Computed values

| Compound | Symmetry | System | Theory | Remark | Result |
|---|---|---|---|---|---|
| a-Ru35Mo65 | - | from a melt-quench simulation | GGA-PBEsol | not fully relaxed; a learned potential made the glass | electronic DOS N(ε_F) per atom 0.92 states/(eV atom) |
| dicobalt silicide | No. 62 | randomly distributed Co vacancies, 3.1 per 100 lattice sites, i.e. 5% of the Co sublattice, ferromagnetic initialization | r2SCAN on PBEsol geometries | any ferromagnetism of this host is weak, and may not be real; this functional tends to overestimate metals' moments | g(E_F), electronic density of states per atom at the Fermi level 0.60 states/(eV atom) |
| wolfram | No. 229 | freestanding 1.12 nm thick membrane with (110) surface orientation, made, thickness: 5 atomic layers, adsorbate: O (ordered, top side only), coverage: 7 atoms/nm² | r²SCAN | - | density of states at the Fermi energy per conductor atom 0.528 states/(eV atom) |
| palladium monosilicide | No. 62 | freestanding 1.68 nm thick membrane with (100) surface orientation, made, atomic layers: 24, termination: Si on Pd (both surfaces), as-cut outer layer spacing: 0.97 Å | RPBE on rescaled r2SCAN geometries | - | g(E_F), electronic density of states per atom at the Fermi level 0.404 states/(eV atom) |
| zirconium disilicide | No. 63 | Cl randomly substituted for Si, defect-to-lattice-site ratio 5.9:100, corresponding to 9% of the silicon positions | LDA on PBEsol geometries | - | g(E_F), electronic density of states per atom at the Fermi level 0.33 states/(eV atom) |
| ruthenium monoaluminide | No. 221 | Si randomly substituted for Al, defect-to-lattice-site ratio 11.8:100, corresponding to 24% of the aluminum positions | LDA on PBEsol geometries | - | g(E_F), electronic density of states per atom at the Fermi level 0.70 states/(eV atom) |
| tantalum(III) nitride | No. 225 | free-standing [100] nanowire (d = 0.43 nm), Ta3N3 per period, 6 atoms in total | PBEsol + non-self-consistent spin-orbit coupling on rescaled r2SCAN geometries | - | g(E_F), electronic density of states per atom at the Fermi level 0.865 states/(eV atom) |
| columbium | No. 229 | freestanding 1.17 nm thick membrane with (110) surface orientation, made, thickness: 5 atomic layers, adsorbate: H (ordered, top side only), coverage: 6.4 atoms/nm² | r²SCAN | - | density of states at the Fermi energy per conductor atom 1.19 states/(eV atom) |